Formula, Symmetry, Theory, Reflectance (450 nm) [%], Reflectance (550 nm) [%], Reflectance (633 nm) [%], Reflectance (650 nm) [%]
ReOs3, "P63/mmc, No. 194", r²SCAN, 58, 51, 50, 49
Al12Si, "Im-3, No. 204", r²SCAN, 92, 91, 92, 92
MgAg2Al, "P4/mmm, No. 123", r²SCAN, 71, 69, 69, 68
SrGa, "Cmcm, No. 63", r²SCAN, 42, 46, 50, 48
Co8Al, "I4/mmm, No. 139", r²SCAN, 58, 63, 66, 65
Ti2V2W3, "R-3m, No. 166", r²SCAN, 50, 51, 54, 55
Nb6VSn, Pm-3, r²SCAN, 57, 61, 64, 64
tantalum (Ta), "P63/mmc, No. 194", r²SCAN, 63, 61, 59, 59
BaCuAs2, "Cmcm, No. 63", r²SCAN, 36, 37, 43, 44
BaLaPd4In2, "P-6m2, No. 187", r²SCAN, 38, 41, 51, 56
ErPtGa, "Pnma, No. 62", r²SCAN, 40, 46, 50, 50
LaSc5Rh4, "P4/mmm, No. 123", r²SCAN, 41, 54, 56, 57
Zn3Ga8, "Pm-3m, No. 221", r²SCAN, 83, 83, 84, 84
Hf4PdAl, "I422, No. 97", r²SCAN, 49, 56, 60, 62
Mg2Pd4GaSn, R-3m, r²SCAN, 20, 53, 77, 81
Ti3Ru2Pd, P4/mmm, r²SCAN, 52, 52, 51, 50
La8Y2Mg, "C2/m, No. 12", r²SCAN, 67, 67, 67, 67
Pd5AuP, P4/mmm, r²SCAN, 51, 55, 58, 58
BaPtAu3, "P63/mmc, No. 194", r²SCAN, 44, 45, 48, 49
La2PdCu3P4, "P-4m2, No. 115", r²SCAN, 50, 49, 47, 47
La3Ir2Ge4, "C2/m, No. 12", r²SCAN, 44, 43, 42, 44
BaNi8P4, "I4/m, No. 87", r²SCAN, 47, 48, 55, 57
SrCa8Ir2, "C2/m, No. 12", r²SCAN, 48, 51, 55, 56
Sr3In2Si2, Immm, r²SCAN, 45, 43, 40, 40